DFT results

Compound & Symmetry & Functional & Result \\
\hline
Fe$_2$GeMn$_2$SiTi$_2$ & P-4m2, No. 115 & r2SCAN & imaginary dielectric function ε$_2$ (interband only) at 3 eV 17; imaginary dielectric function ε$_2$ (interband only) at 5 eV 10 \\
CaSbSc & I4/mmm, No. 139 & r2SCAN+rVV10 & imaginary dielectric function ε$_2$ (interband only) at 3 eV 11; imaginary dielectric function ε$_2$ (interband only) at 5 eV 7.8 \\
AlC$_2$GeTa$_4$ & P-6m2, No. 187 & r2SCAN & imaginary dielectric function ε$_2$ (interband only) at 3 eV 15; imaginary dielectric function ε$_2$ (interband only) at 5 eV 9.6 \\
Sr2Ag6Zn & P-3m1 & r2SCAN & imaginary dielectric function ε$_2$ (interband only) at 0.5 eV 120; imaginary dielectric function ε$_2$ (interband only) at 0.75 eV 65; imaginary dielectric function ε$_2$ (interband only) at 1 eV 39; imaginary dielectric function ε$_2$ (interband only) at 1.25 eV 26; imaginary dielectric function ε$_2$ (interband only) at 1.5 eV 17; imaginary dielectric function ε$_2$ (interband only) at 2 eV 9.9 \\
Y2MgRh4Ga3 & P-4m2 & r2SCAN & imaginary dielectric function ε$_2$ (interband only) at 0.5 eV 52; imaginary dielectric function ε$_2$ (interband only) at 0.75 eV 48; imaginary dielectric function ε$_2$ (interband only) at 1 eV 36; imaginary dielectric function ε$_2$ (interband only) at 1.25 eV 28; imaginary dielectric function ε$_2$ (interband only) at 1.5 eV 27; imaginary dielectric function ε$_2$ (interband only) at 2 eV 18 \\
CaPdGa2 & Cmcm & r2SCAN & imaginary dielectric function ε$_2$ (interband only) at 3 eV 10; imaginary dielectric function ε$_2$ (interband only) at 5 eV 5.3 \\
NbAs & I41md & r2SCAN & imaginary dielectric function ε$_2$ (interband only) at 3 eV 16; imaginary dielectric function ε$_2$ (interband only) at 5 eV 14 \\
Ba$_2$GeIn$_3$ & Pmm2, No. 25 & r2SCAN & imaginary dielectric function ε$_2$ (interband only) at 0.5 eV 20; imaginary dielectric function ε$_2$ (interband only) at 0.75 eV 16; imaginary dielectric function ε$_2$ (interband only) at 1 eV 11; imaginary dielectric function ε$_2$ (interband only) at 1.25 eV 13; imaginary dielectric function ε$_2$ (interband only) at 1.5 eV 18; imaginary dielectric function ε$_2$ (interband only) at 2 eV 17 \\
Co$_4$Ge$_6$Ti & I-42m, No. 121 & r2SCAN & imaginary dielectric function ε$_2$ (interband only) at 0.5 eV 57; imaginary dielectric function ε$_2$ (interband only) at 0.75 eV 20; imaginary dielectric function ε$_2$ (interband only) at 1 eV 16; imaginary dielectric function ε$_2$ (interband only) at 1.25 eV 16; imaginary dielectric function ε$_2$ (interband only) at 1.5 eV 17; imaginary dielectric function ε$_2$ (interband only) at 2 eV 20 \\
MnNb$_2$W & P4/mmm, No. 123 & r2SCAN & imaginary dielectric function ε$_2$ (interband only) at 3 eV 20; imaginary dielectric function ε$_2$ (interband only) at 5 eV 16 \\
Ca$_2$Mg$_3$Sr & P4/mmm, No. 123 & r2SCAN & imaginary dielectric function ε$_2$ (interband only) at 3 eV 5.2; imaginary dielectric function ε$_2$ (interband only) at 5 eV 1.8 \\
BaP$_2$Pt$_2$ & I4/mmm, No. 139 & r2SCAN & imaginary dielectric function ε$_2$ (interband only) at 3 eV 7.0; imaginary dielectric function ε$_2$ (interband only) at 5 eV 6.2 \\